Simulation summary

Q: What does DFT-HSE06 give for the neutral Va_Ga defect (site 1 of 4) in Ga2AlN3 (Pm) (48-atom cell)?
A: The mean radial shift ⟨Δr⟩ of the defect's first neighbours (negative if inward) is 0.190 angstrom and the maximum displacement of a host atom from its unrelaxed position is 0.216 angstrom.

Task: estimate the DFT-r2SCAN result for the neutral Va_N defect (site 2 of 3) in Ti3Hf2C2N3 (Imm2) (50-atom cell).
Answer: mean radial shift ⟨Δr⟩ of the defect's first neighbours (negative if inward) 0.088 angstrom and maximum displacement of a host atom from its unrelaxed position 0.127 angstrom

Q: What does DFT-r2SCAN give for the neutral Sn_Zn defect in Rh2ZnSn4 (R-3m) (28-atom cell)?
A: The mean radial shift ⟨Δr⟩ of the defect's first neighbours (negative if inward) is 0.058 angstrom and the maximum displacement of a host atom from its unrelaxed position is 0.101 angstrom.

Q: What does DFT-r2SCAN give for a neutral N vacancy (next to 4 Sc and 2 Ti) in Sc3TiN4 (Cmmm) (32-atom cell)?
A: The mean radial shift ⟨Δr⟩ of the defect's first neighbours (negative if inward) is 0.089 angstrom and the maximum displacement of a host atom from its unrelaxed position is 0.137 angstrom.

Q: What does DFT-r2SCAN give for a neutral Cd vacancy (site 1 of 2) in Mg2Cd2S3Te (R3m) (32-atom cell)?
A: The mean radial shift ⟨Δr⟩ of the defect's first neighbours (negative if inward) is -0.065 angstrom and the maximum displacement of a host atom from its unrelaxed position is 0.174 angstrom.

Task: estimate the DFT-r2SCAN result for the neutral Va_Pt defect in ZrIr2Pt (P4/mmm) (32-atom cell).
Answer: mean radial shift ⟨Δr⟩ of the defect's first neighbours (negative if inward) -0.033 angstrom and maximum displacement of a host atom from its unrelaxed position 0.089 angstrom

Q: What does DFT-r2SCAN give for the neutral Va_Si defect (site 2 of 4) in Si7C3 (I-4m2) (50-atom cell)?
A: The mean radial shift ⟨Δr⟩ of the defect's first neighbours (negative if inward) is -0.344 angstrom and the maximum displacement of a host atom from its unrelaxed position is 0.482 angstrom.

Q: What does DFT-r2SCAN give for a neutral Au vacancy (4-fold site) in Ba2Au3Ga4Ge (P-4m2) (30-atom cell)?
A: The mean radial shift ⟨Δr⟩ of the defect's first neighbours (negative if inward) is 0.226 angstrom and the maximum displacement of a host atom from its unrelaxed position is 0.282 angstrom.